DFT results

At the r2SCAN+D3(BJ) level, TeO2 (tellurium dioxide) [Aea2, no. 41] shows a density of 6.188 g/cm³, a mean distance to the nearest neighbour of 1.898 Å and a mean distance from the Te site to its 2 nearest neighbours of 1.898 Å. Experiment gives TeO2 (tetragonal, P41212) a density of 5.99 g/cm³ (298 K, X-ray density).
According to r2SCAN, InAl4Sb5 [Imm2] has a density of 4.527 g/cm³, a mean distance to the nearest neighbour of 2.685 Å, a lattice constant a of 4.420 Å, a lattice constant b of 22.10 Å, a lattice constant c of 6.246 Å and a mean distance from the Sb site to its 4 nearest neighbours of 2.707 Å.
According to HSE06, In3BP4 [Pmm2, no. 25] has a density of 4.628 g/cm³, a mean distance to the nearest neighbour of 2.272 Å, a lattice constant a of 3.875 Å, a lattice constant b of 7.863 Å, a lattice constant c of 5.642 Å and a mean distance from the In site to its 4 nearest neighbours of 2.531 Å.
At the r2SCAN level, thallium magnesium gallium chloride (TlMgGaCl6) [P312, no. 149] shows a density of 3.404 g/cm³, a mean distance to the nearest neighbour of 2.486 Å, a lattice constant a of 6.344 Å, a lattice constant c of 7.154 Å and a mean distance from the Ga site to its 6 nearest neighbours of 2.381 Å.
At the r2SCAN level, YAgTeSe [Cmm2, no. 35] shows a density of 6.175 g/cm³, a mean distance to the nearest neighbour of 2.830 Å, a lattice constant a of 9.458 Å, a lattice constant b of 10.37 Å, a lattice constant c of 4.423 Å and a mean distance from Se to its 5 nearest neighbours of 2.863 Å.
At the r2SCAN level, CsSrAlI6 [P312] shows a density of 3.643 g/cm³, a mean distance to the nearest neighbour of 2.965 Å, a lattice constant a of 7.960 Å, a lattice constant c of 8.381 Å and a mean distance from the Al site to its 6 nearest neighbours of 2.791 Å.
At the r2SCAN level, Ta2WV intermetallic [P4/mmm, no. 123] shows a density of 15.20 g/cm³, a mean distance to the nearest neighbour of 2.761 Å, a lattice constant a of 3.201 Å, a lattice constant c of 6.363 Å and a mean distance from the V site to its 8 nearest neighbours of 2.755 Å.
According to PBEsol, MgCoMn3O8 [P63mc] (remark: not the ground state) has a density of 4.811 g/cm³, a mean distance to the nearest neighbour of 1.882 Å, a lattice constant a of 5.705 Å, a lattice constant c of 9.212 Å, a mean distance from Mg to its 4 nearest neighbours of 2.050 Å and a mean distance from Co to its 4 nearest neighbours of 1.901 Å.